First-principles data

Compound  Space group  Case  Functional  Remark  Result
OH–Si(111) with one OH on every atop site  -  band of the O-H stretch of weakly hydrogen-bonded OH bonded to Si (mixed with the O-H stretch of OH bonded to Si; one mode per cell) at the reacting site after the step O-H* + SiMe3(NMe2) → O-SiMe3* + HNMe2, simulation cell of 1.2 nm²  r²SCAN+rVV10  an idealized termination; the product may have lower forms; rough for a hydrogen-bonded group  anharmonic frequency (Morse estimate) 3570 cm^-1
amorphous oxide of In and Ga in the atomic ratio 3:1  -  metal with a share of the trapped electrons at an O vacancy (charge 0)  HSE06 ΔSCF on r²SCAN geometries  not checked against measurements; a learned potential made the glass; most sites may ionize in a larger cell; some sites aren't minima in HSE06; some sites include a lasting rearrangement of the glass  average In 3d binding energy shift for 36 sites occupied by In, with respect to the In average in the defect-free film -0.39 eV; lower end of the range of In 3d binding-energy shifts ΔEb at 36 In sites (zero at the In mean of the film without defects) -0.77 eV; Eb(In 3d, highest of 36 In sites) − Eb(In 3d, defect-free film mean) 0.15 eV; 1σ width of the In 3d core-level shift (CLS) distribution for the 36 sites where that species is In 0.21 eV; site-averaged In 3d CLS in 3-fold oxygen coordination (5 sites, site BE minus mean In BE in the defect-free film) -0.32 eV; site-averaged In 3d CLS in 4-fold oxygen coordination (17 sites, site BE minus mean In BE in the defect-free film) -0.41 eV
reaction of the SiCN model cluster Si(CH3)(NH2)2-NHSiH3 with HF2⁻ and NH4⁺ in water that breaks the Si–N bond  -  reactants plus 3 explicit H2O, preformed etchant complex conc. 1 M, associative mechanism  LC-ωPBE-D3(BJ)/SMD//B3LYP-D4  this method missed its lab check; probably overstates the barrier, as another protonated group would leave first; another path, with a much lower barrier, may be taken instead; ωB97M-V's Si-N barriers are far below those from measured etch rates  Gibbs free energy of activation ΔG‡ at 25 °C for the greatest climb from the reactants or any previously reached minimum 38.4 kJ mol⁻¹; log10 of the reaction rate per bond in 1/s from the Eyring equation at 25 °C with the preassociated etchant complex at 1 M 6.1
the reaction Rh(acac)3* → Rh(CH3C(O)CHC(CH2)O)(acac)2* + H* on Rh(211) precovered with 5.6 O per nm²  -  1.78 nm² cell, acac: acetylacetonate  harmonic transition-state theory on rev-vdW-DF2  this method missed its lab check on clean surfaces' barriers; any barrier to entering the layer is left out; may be too fast, as any rise to the separated fragments isn't counted  log10 of the reactive uptake coefficient at 300 °C, excluding site blocking by the layer -0.1
rutile germanium(IV) oxide  P4_2/mnm  complex of a substitutional Al impurity at the Ge site and a substitutional Al impurity at the Ge site (Al_{Ge}–Al_{Ge}), minimum-energy configuration at every charge state  hybrid DFT (HSE06)  the supercell may bias an open shell's anisotropy; not checked against measurements  change in defect formation energy at -1.5% volumetric strain under hydrostatic deformation, charge state 0 19 meV; change in defect formation energy at +1.5% volumetric strain under hydrostatic deformation, charge state 0 -24 meV; ΔE_form (-2% biaxial strain, (001) plane, q = 0) 42 meV; ΔE_form (+2% biaxial strain, (001) plane, q = 0) -38 meV; change in defect formation energy at -1% strain under uniaxial stress along [100], charge state 0 5 meV; change in defect formation energy at +1% strain under uniaxial stress along [100], charge state 0 -6 meV
vacancy diffusion on the O sublattice along the (210) twin boundary of monoclinic HfO2  -  charge state +2  DD-PBE0  the same calculation in r2SCAN missed its lab check; no finite-size charge correction; the two grains differ in potential  energy barrier to migration along [001] 1.01 eV; Em (in-plane, ⊥ [001]) 1.82 eV; lowest-direction migration energy relative to bulk 0.18 eV
a-La2Hf2O7  -  reaction Hf-O + H2 → Hf-H + H-O of one molecule with one Hf-O bond, one 1.98 Å Hf–O bond chosen for a low transition state, attacked Hf bonded to 6 O, leaving O bonded to 1 Hf and 2 La at 106° and 128° to the bond, in the product  r²SCAN+rVV10  a learned potential made the glass; other bonds change too; the attacked bond doesn't fully break  Bader atomic charge Q of the attacked hafnium centre 2.56 e; leaving O Bader charge -1.34 e; Bader charge on the attacking H atom of the molecule -0.62 e; Bader charge of the transferred hydrogen 0.61 e
diffusion of the interstitial Cu along the (10-13) twin boundary in WC-type TaN  -  -  DFT (r2SCAN)  not checked against measurements  energy barrier to migration along [1-210] 1.48 eV; energy barrier to migration along [30-3-2] 6.32 eV